Simulation summary

formula  space group  system  method  electron affinity χ [eV]
Sb2Te3  Pnma  sheet, 1 layer  r2SCAN+D3(BJ)  3.97